First-principles data

formula; case; functional; remark; result
Ge(111):H (1 H per top Ge); etch step (*Ge)3GeH + HCl(g) → (*Ge)2GeHCl + *GeH (HCl breaking the Ge-Ge back bond), A_cell = 1.25 nm²; HSE06-D3(BJ)//r²SCAN+rVV10; its k-points omit Γ, so the gap may be too wide; "computed thin-slab bandgap (before the etch step, surface states included) 1.82 eV; pre-reaction highest occupied energy level of the slab with respect to vacuum -4.86 eV; E_LUMO − E_vac of the slab before reaction -3.04 eV; computed thin-slab band gap including surface states at the transition state 1.67 eV; computed energy gap E_g of the thin slab with its surface states after reaction, before product desorption 1.88 eV"
H/Si(100)-(2×1) with H-Si-Si-H dimers; etch step (*Si)2(*SiH)Si(OH) + H2O(g) + NH3(g) → (*Si)(*SiH)Si(OH)2 + *SiH + NH3(g) (H2O breaking the Si-Si back bond, with NH3 as the proton's relay), A_cell = 1.18 nm²; HSE06-D3(BJ)//r²SCAN+rVV10; "its k-points omit Γ, so the gap may be too wide; the saddle covers only a later part of the step"; computed thin-slab band gap including surface states at the transition state 1.93 eV
α-cristobalite SiO₂(101) slab terminated with F at an areal density of 4.9 nm⁻²; "etch step (*O)SiF3 + H(g) → *OH + SiF3(g) (H• breaking the last Si-O back bond, from the O side; once the site has reacted with 2 HF), A_cell = 1.63 nm²"; HSE06-D3(BJ)//r²SCAN+rVV10; -; "computed thin-slab bandgap (before the etch step, surface states included) 8.10 eV; pre-reaction highest occupied energy level of the slab with respect to vacuum -10.12 eV; E_LUMO − E_vac of the slab before reaction -2.02 eV; computed thin-slab band gap including surface states at the transition state 3.24 eV; computed post-step slab gap (thin slab, incl. surface states, free of gaseous products) 8.05 eV; slab HOMO energy vs. vacuum after reaction, with any gas-phase product removed -10 eV"
clean InP(110); reaction Ga (adatom) + In (top layer) → Ga (top layer) + In (adatom) (incorporation of an adatom), 1.47 nm² cell; r²SCAN+rVV10; its k-points omit Γ, so the gap may be too wide; "computed gap of the thin slab with its surface states (with Ga as an adatom) 0.67 eV; computed gap of the thin slab with its surface states (with Ga in the top layer, and the In atom that it displaced as an adatom nearby) 0.72 eV"
β-Si₃N₄(0001) slab capped with 6.0 NH₂/nm² and 6.0 NH/nm²; "etch step (*N)2(*NH)SiF + HF(g) → (*N)2SiF2···*NH2 (HF adding across the Si-N back bond (to *NH); biaxially strained by -4%), A_cell = 1.38 nm²"; HSE06-D3(BJ)//r²SCAN+rVV10; -; "computed thin-slab bandgap (before the etch step, surface states included) 4.19 eV; pre-reaction highest occupied energy level of the slab with respect to vacuum -4.89 eV; E_LUMO − E_vac of the slab before reaction -0.70 eV; computed thin-slab band gap including surface states at the transition state 4.40 eV; computed energy gap E_g of the thin slab with its surface states after reaction, before product desorption 4.24 eV"
Si₀.₅Ge₀.₅(100) fully covered by OH–Si–Ge–H dimers, with the adsorbates on alternating sides of the row; etch step (*Ge)(*GeH)(*Si)Si(OH) + H2O(g) + H2O(g) → (*Ge)(*GeH)Si(OH)2 + *SiH + H2O(g) (H2O breaking the Si-Si back bond, with a second H2O as the proton's relay), target Si bound before the step to O at 1.66 Å, another Si at 2.36 Å and two Ge neighbours at 2.40 and 2.47 Å, 2.36 Å bond severed, in-plane cell area 1.22 nm²; r²SCAN+rVV10; "its k-points omit Γ, so the gap may be too wide; one random arrangement of the alloy"; "computed thin-slab bandgap (before the etch step, surface states included) 1.49 eV; computed thin-slab band gap including surface states at the transition state 1.39 eV; computed post-step slab gap (thin slab, incl. surface states, free of gaseous products) 1.67 eV"
hydroxylated monoclinic ZrO2(-111), with 2.3 terminal OH, 2.3 bridging OH and 2.3 H2O per nm²; etch step *Zr + *OH + HF(g) → *Zr-F + H2O(g) (HF turning OH into H2O), A_cell = 1.33 nm²; r²SCAN+rVV10; -; "computed thin-slab bandgap (before the etch step, surface states included) 4.48 eV; computed post-step slab gap (thin slab, incl. surface states, free of gaseous products) 4.45 eV"
(NH₂ + H)/AlN(10-10) at a coverage of one NH₂ on each surface Al and one H on each surface N; "reaction N-AlMe2* + H → N-AlMe(CH2)* + H2 (hydrogen abstraction by a radical; following N-H* + AlMe3 → N-AlMe2* + CH4; the grafted Al is bonded to one N and one NH2 of the surface), A_cell = 0.93 nm²"; HSE06-D3(BJ)//r²SCAN+rVV10; -; "computed electronic gap of the thin slab model with its surface states prior to the reaction step 4.93 eV; vacuum-aligned highest occupied eigenvalue of the initial slab -6.18 eV; vacuum-referenced LUMO level of the slab prior to the reaction -1.25 eV; computed band gap of the thin slab at the transition state (surface states included) 3.07 eV; computed gap between the highest occupied and lowest unoccupied levels of the reacted thin slab (surface states included, any gaseous product removed) 3.61 eV; energy of the slab's highest occupied state with respect to vacuum after reaction and desorption of any gaseous byproduct -5.82 eV"
4H-SiC(000-1) surface covered with H atoms; "reaction Al(CH3)3(g) + H* → Al(CH3)2* + CH4(g) (exchange with a surface group; the two bonds swap partners) at a surface C atom, A_cell = 0.98 nm²"; HSE06-D3(BJ)//r²SCAN+rVV10; its k-points omit Γ, so the gap may be too wide; "computed electronic gap of the thin slab model with its surface states prior to the reaction step 3.81 eV; vacuum-aligned highest occupied eigenvalue of the initial slab -4.56 eV; vacuum-referenced LUMO level of the slab prior to the reaction -0.75 eV; computed band gap of the thin slab at the transition state (surface states included) 3.81 eV; computed gap between the highest occupied and lowest unoccupied levels of the reacted thin slab (surface states included, any gaseous product removed) 3.79 eV; energy of the slab's highest occupied state with respect to vacuum after reaction and desorption of any gaseous byproduct -4.82 eV"
bare amorphous InGaZnO4; etch step SF4(g) → F (on 1 Ga) + SF3 (on 1 O) (SF4 breaking its S-F bond), 1.16 nm² cell; HSE06-D3(BJ)//r²SCAN+rVV10; one patch of a glass that a learned potential made; "computed thin-slab bandgap (before the etch step, surface states included) 2.98 eV; pre-reaction highest occupied energy level of the slab with respect to vacuum -8.02 eV; E_LUMO − E_vac of the slab before reaction -5.04 eV; computed energy gap E_g of the thin slab with its surface states after reaction, before product desorption 3.08 eV"